YSe [I4/mmm], neutral Y interstitial, under -2% of biaxial strain in the (001) plane, 32-atom cell, Y-rich; LDA (remark: doubtful: it includes the strain energy of another functional's geometry); formation enthalpy 5.9 eV
low quartz (SiO₂), neutral lithium in an interstitial position, 27-atom cell, Si-rich; rSCAN (remark: doubtful: it includes the strain energy of another functional's geometry); formation enthalpy 1.5 eV
Ag₅SnPbO₆ [P312, No. 149], neutral oxygen-site vacancy, 26-atom cell, from the pure elements; r2SCAN; formation enthalpy 1.9 eV
TiNi₂Al₃ [P3̄m1, No. 164], neutral nickel-site vacancy, 24-atom cell, from the pure elements; RPBE (remark: doubtful: it includes the strain energy of another functional's geometry); formation enthalpy 1.4 eV
YGaAl4N6 [Cm], neutral Ga-on-Al antisite (site 4 of 4), 36-atom cell, from the pure elements; PBEsol; formation enthalpy 1.8 eV
InAl5P6 [P3m1], neutral P vacancy (site 5 of 6), 48-atom cell, from the pure elements; RPBE (remark: doubtful: it includes the strain energy of another functional's geometry); formation enthalpy 3.8 eV
HgSe [I-4m2], neutral H interstitial, under -0.75% of biaxial strain in the (001) plane, 32-atom cell, Se-rich; r2SCAN (remark: doubtful: it includes the strain energy of another functional's geometry); formation enthalpy 1.1 eV
ZrCl₃ [P6₃/mcm, No. 193], neutral zirconium-site vacancy, 24-atom cell, Cl-rich; PET-OMat-S (machine-learned potential) (remark: doubtful: it includes the strain energy of another functional's geometry); formation enthalpy -6.9 eV
CdHgSeTe [P3m1, No. 156], neutral selenium-site vacancy, 36-atom cell, from the pure elements; PET-OMat-S+D3(BJ) (machine-learned potential); formation enthalpy 1.6 eV
NaLiNb2O6 [R3], neutral Li vacancy, 40-atom cell, from the pure elements; PBE (remark: doubtful: it includes the strain energy of another functional's geometry); formation enthalpy 5.0 eV
HfZr₂Nb₃N₆ [Pm, No. 6], neutral hafnium on the niobium site (site 1 of 3), 24-atom cell, from the pure elements; MACE-MPA-0 (machine-learned potential); formation enthalpy -1.5 eV
Ga₄AsP₃ [P4̄3m, No. 215], neutral arsenic-site vacancy, 32-atom cell, from the pure elements; MACE-MPA-0 (machine-learned potential); formation enthalpy 2.5 eV
InAlSb₂ [R3m, No. 160], neutral antimony-site vacancy (next to 1 Al and 3 In), 28-atom cell, from the pure elements; PBEsol (remark: doubtful); formation enthalpy 2.0 eV
CoNiSi4 [R-3m], neutral Si vacancy (10-fold site), 24-atom cell, from the pure elements; PBEsol; formation enthalpy 2.5 eV
BaIn₄Si₃ [P4/mmm, No. 123], neutral silicon-site vacancy (5-fold site), 32-atom cell, from the pure elements; LDA (remark: doubtful: it includes the strain energy of another functional's geometry); formation enthalpy 0.2 eV
InGa₂SbBi₂ [P3m1, No. 156], neutral bismuth-site vacancy (next to 3 Ga and 1 In), 24-atom cell, from the pure elements; PBEsol; formation enthalpy 2.0 eV